First-principles data

a free-standing (101) film of 6 cation layers cut from rutile (P42/mnm) TiO2, 2×1 cell, with 5 H2O taken up on each face per 50 Å² cell by r2SCAN+rVV10 (remark: not checked against measurements; some molecules are loosely bound and turn easily; sensitive to the arrangement of H) → size of the vacuum-level shift from one face to the other 0.27 eV, ionisation energy change ΔIE from the bare film (bulk band-edge reference, two-face average) -0.89 eV
free-standing (01-11) film of 6 cation layers cut from hexagonal (P-3m1) La2O3, indexed on a 3.9 × 3.9 × 6.1 Å cell, 2×1 cell, with 1 NH3 taken up on each face per 55 Å² cell by LDA on r2SCAN+rVV10 geometries (remark: not checked against measurements; sensitive to the arrangement of H) → size of the vacuum-level shift from one face to the other 0.00 eV
a free-standing (100) film of 6 cation layers cut from polar orthorhombic (Pca21) HfO2, polar axis c, with 2 HF taken up on each face per 25 Å² cell by PBEsol on r2SCAN+rVV10 geometries (remark: not checked against measurements; sensitive to the arrangement of H) → size of the vacuum-level shift from one face to the other 0.00 eV
isolated slab of 6 cation layers cleaved from bulk rutile SnO₂ (P42/mnm) along the (100) plane, 2×1 cell, with 1 NH3 taken up on each face per 30 Å² cell by r2SCAN on r2SCAN+rVV10 geometries (remark: not checked against measurements; sensitive to the arrangement of H) → size of the vacuum-level shift from one face to the other 0.00 eV
unsupported (1̄11) nanosheet comprising 5 cationic layers of m-Hf₀.₅Zr₀.₅O₂ (P21/c), Hf and Zr in alternate planes, with 5 H2O taken up on each face per 44 Å² cell by r2SCAN+rVV10 (remark: not checked against measurements; some molecules are loosely bound and turn easily; sensitive to the arrangement of H) → size of the vacuum-level shift from one face to the other 0.08 eV, ionisation energy change ΔIE from the bare film (bulk band-edge reference, two-face average) -1.32 eV
a free-standing (110) film of 8 cation layers cut from cubic (fluorite, Fm-3m) CeO2, with 1 NH3 taken up on each face per 42 Å² cell by r2SCAN+rVV10 (remark: not checked against measurements; sensitive to the arrangement of H) → size of the vacuum-level shift from one face to the other 0.00 eV, ionisation energy change ΔIE from the bare film (bulk band-edge reference, two-face average) -0.62 eV
Pca2_1 ZrO₂ (110) slab in vacuum (8 cation layers), polar axis c, with 1 HCl taken up on each face per 37 Å² cell by PBEsol on r2SCAN+rVV10 geometries (remark: not checked against measurements; sensitive to the arrangement of H) → size of the vacuum-level shift from one face to the other 0.00 eV
unsupported (001) nanosheet of 6 cation layers taken from the θ polymorph of Al₂O₃ (C2/m), indexed on a 11.8 × 2.9 × 5.6 Å cell, 2×1 cell, with 2 HCl taken up on each face per 34 Å² cell by LDA on r2SCAN+rVV10 geometries (remark: not checked against measurements; sensitive to the arrangement of H) → size of the vacuum-level shift from one face to the other 0.00 eV
a free-standing (10-10) film of 6 cation layers cut from wurtzite (P63mc) GaN, 2×1 cell, with 3 HF taken up on each face per 33 Å² cell by r2SCAN+rVV10 (remark: not checked against measurements; some molecules are loosely bound and turn easily; sensitive to the arrangement of H) → size of the vacuum-level shift from one face to the other 0.00 eV, ionisation energy change ΔIE from the bare film (bulk band-edge reference, two-face average) 2.11 eV
unsupported slab model of β-Ga₂O₃(2̄01) built from 6 cation layers of the C2/m crystal, indexed on a 12.2 × 3.0 × 5.8 Å cell, 2×1 cell, with 4 HF taken up on each face per 45 Å² cell by r2SCAN+rVV10 (remark: not checked against measurements; sensitive to the arrangement of H) → size of the vacuum-level shift from one face to the other 0.00 eV, ionisation energy change ΔIE from the bare film (bulk band-edge reference, two-face average) -1.49 eV
a free-standing (11-20) film of 10 cation layers cut from wurtzite (P63mc) AlN, with 3 H2O taken up on each face per 27 Å² cell by LDA on r2SCAN+rVV10 geometries (remark: not checked against measurements; sensitive to the arrangement of H) → size of the vacuum-level shift from one face to the other 0.00 eV